amorphous SiO₂ with 4.1 OH groups/nm², surface Si atom (bonded to 3 O, and to C of the adsorbate; 0.9 Å below the adsorbate-free surface's top heavy atom) beside reacted AlMe3 (split into C2H6Al (on O) and CH3 (on Si)), adsorbed at a surface density of 0.69 × 10¹⁴ per cm² by r²SCAN+rVV10 (remark: one small patch, and a learned potential made the glass; the surface is metastable, as it has a lower form; other products may be lower) -> minimum bond distance r_min(Si–O) 1.61 Å, longest Si-O bond distance 1.71 Å, Si–C(ads) bond length 1.82 Å